DFT results

Al3Sc (No. 221), isolated 0.94 nm thick (111) slab, 4 atomic layers, 300 K, current along [1-21]; r2SCAN (remark: not checked against measurements); CRTA conductivity divided by the bulk value at identical τ: 0.370